Simulation summary

low-density amorphous structure of InGaZnO4 at 5.24 grams per cubic centimetre, In atom (bonded to 6 O; 2.62 Å from the defect) at interstitial H (charge +1; as a hydroxyl; nearest metals In at 2.6 Å, In at 2.6 Å, In at 2.9 Å, Ga at 3.1 Å and In at 3.1 Å) by HSE06 on r2SCAN geometries (remark: such values missed their lab check, which had only other elements; a learned potential made the glass) → ¹¹⁵In quadrupolar coupling constant C_Q -107 MHz